DFT results

r2SCAN run on Rh2AuAl8 [C2/m, #12] finished: volume = 15.4 Å³/atom
r2SCAN run on CaIr4Sb12 [Im-3, #204] finished: volume = 24.4 Å³/atom